Calculations on Sr5PbO6 (C2/m) with r2SCAN yield a calculated lowest direct energy gap with spin–orbit effects of 3.13 eV. With r²SCAN+rVV10, we obtain for NbBS (P-3m1) a Nb 4d orbital occupancy per atom of 4.1, a B 2p orbital occupancy per atom of 2.5, a S 3p orbital occupancy per atom of 4.3 and an EF-referenced center of mass of the occupied S 3p partial DOS of -3.43 eV. With r2SCAN, we obtain for Y2CoCuAl4 (Amm2) a real permittivity ε′ at 633 nm of 0.57 and an ε2 at 633 nm of 21. With r2SCAN, we obtain for Ir-193 Moessbauer spectrometry of Ti2Co3Ir3 (Pmmm) an average isomer shift relative to Ir metal of 1.25 mm/s.